DFT results

FeS6F2 in P-1, (011) surface, ending in S over S and F by r²SCAN+rVV10 → tensile surface stress averaged over directions 0.0 N/m
(100) NaPb<sub>3</sub> surface in Pm-3m, terminated by a half layer of NaPb, with 2 Pb beneath by r2SCAN meta-GGA → tensile surface stress averaged over directions 0.4 N/m
SrB2S4 in P21/c, (001) surface, ending in Sr over BS by r2SCAN meta-GGA → tensile surface stress averaged over directions 0.3 N/m
A15 Mo3Si in Pm-3n, (110) surface, ending in half a plane of Si over Mo by r2SCAN meta-GGA → tensile surface stress averaged over directions 3.1 N/m
(0001) Ba<sub>3</sub>CrN<sub>3</sub> surface in P6<sub>3</sub>/m, Ba<sub>3</sub>CrN<sub>3</sub>-terminated, with Ba<sub>3</sub>CrN<sub>3</sub> beneath by r2SCAN meta-GGA → tensile surface stress averaged over directions 0.7 N/m
(110) Au<sub>3</sub>Bi<sub>4</sub>Nd<sub>3</sub> surface in I-43d, terminated by a half layer of Bi, with NdAu beneath by r²SCAN+rVV10 (remark: 4f levels left out) → tensile surface stress averaged over directions 1.3 N/m
(011) Ca<sub>2</sub>Se<sub>3</sub>Sn surface in Immm, terminated by a half layer of Sn, with Se beneath by r²SCAN+rVV10 → tensile surface stress averaged over directions 0.4 N/m
(01-12) Ir<sub>3</sub>La surface in R-3m, terminated by 3 Ir, with La beneath by r2SCAN meta-GGA → tensile surface stress averaged over directions 3.1 N/m
(10-2) As<sub>3</sub>SbSe<sub>6</sub> surface in P2<sub>1</sub>/m, Se-terminated, with Sb beneath by r²SCAN+rVV10 → tensile surface stress averaged over directions 0.2 N/m
CdGeAsP in Cc, (010) surface, ending in P over Ge by r2SCAN meta-GGA → tensile surface stress averaged over directions 0.8 N/m
(111) NbO-type NW surface, terminated by a half layer of N, with W beneath by r2SCAN meta-GGA → tensile surface stress averaged over directions -2.8 N/m
(101) Ba<sub>5</sub>Mg<sub>4</sub>Sr surface in P4/mmm, Mg-terminated, with Ba and Mg beneath by r2SCAN meta-GGA → tensile surface stress averaged over directions 0.4 N/m